PoS [Cccm]
functional: r2SCAN+rVV10
density: 6.97 g/cm3
E_coh per atom: 2.75 eV per atom
Fermi-level density of states: 0.119 per eV per atom